Computed values

crystal & system & functional & remark & integrated spin magnetization in the atom's Voronoi volume [electrons] \\
\hline
zinc-blende SiC & point defect Rh$_\text{Si}$, 3C polytype, charge -1, spin 1, about Cs symmetry, nucleus: C with 4 Si at 1.88 to 1.90 Å, 4.76 Å from the atom with the most spin, mean of 4 alike, the lower in isotropic coupling's size of 2 such & r2SCAN on HSE06 geometries & the ground state is unsure & 0.008 \\
m-HfO$_{2}$ & nearest-neighbor Sr$_\text{Hf}$–W$_\text{Hf}$ pair, charge -2, spin 1, about C1 symmetry, nucleus: Hf with 7 O at 2.04 to 2.24 Å, 3.39 Å from the atom with the most spin & r2SCAN on HSE06 geometries & - & 0.008 \\
α-Al$_{2}$O$_{3}$ & nearest-neighbor La$_\text{Al}$–O$_\text{i}$ pair, charge -1, spin 1/2, about C1 symmetry, nucleus: La with 10 O at 2.16 to 2.97 Å, part of the defect, 2.44 Å from the atom with the most spin & PBEsol on HSE06 geometries & this charge is never the stable one & 0.007 \\
wurtzite GaN & nearest-neighbor B$_\text{Ga}$–Fe$_\text{Ga}$ pair, charge 0, spin 5/2, about C1 symmetry, nucleus: Fe with 4 N at 1.95 to 2.02 Å, part of the defect and with the most spin & DD-PBE0 on HSE06 geometries & - & 4.070 \\